DFT results

crystal, symmetry, system, experiment, theory, result
orthorhombic MgReN3, "Aem2, No. 39", -, -, HSE06, calculated electronic band gap 1.63 eV
Cu2IrO5, P1, -, -, r²SCAN, average volume per atom 10.3 Å3/atom
L10 FeNi (201), "P4/mmm, No. 123", -, -, r²SCAN, γ_surf 2.56 J/m^2
monoclinic WO2, "P21/m, No. 11", -, "WO2 (monoclinic, P21/c): formation enthalpy -589.5 kJ/mol (298 K)", r²SCAN+rVV10, formation energy -1.88 eV atom⁻¹
MnFe6, P-6m2, (11-22) surface, -, r²SCAN, workfunction 3.85 eV
monoclinic Pd6C, "C2/m, No. 12", -, -, r²SCAN, mass density 11.04 g cm⁻³; E_coh 4.56 eV atom⁻¹; electronic DOS g(EF) 0.344 per eV per atom
orthorhombic B3AsP2, "Imm2, No. 44", -, -, r²SCAN+rVV10, modulus of rigidity (G) 161 GPa; Young's modulus 363 GPa
tetragonal FeCo3, "P4/mmm, No. 123", -, -, r²SCAN, magnetization μ_0M (r2SCAN) 2.23 T; anisotropy field μ0H_A (self-consistent r2SCAN) -0.8 T; theoretical maximum BH product from self-consistent r2SCAN calculations 0 kJ/m³; self-consistent r2SCAN magnetic hardness parameter 0.00